amorphous (In2O3)0.613(SiO2)0.387; r²SCAN+rVV10 (remark: a learned potential made the glass); clamped-ion relative permittivity: 3.85; static permittivity ε_s: 13.5
amorphous La59Hf31Pb5Te5 oxide; r²SCAN+rVV10 (remark: a learned potential made the glass); clamped-ion relative permittivity: 4.29; static permittivity ε_s: 24.1